Calculated properties

formula & symmetry & functional & remark & orientationally averaged effective hole mass (harmonic average) [m0] \\
\hline
ordered Ba₀.₅Sr₀.₅Zr₀.₅Ti₀.₅O₃ & Pmm2 & GGA-PBEsol & doubtful & 1.306 \\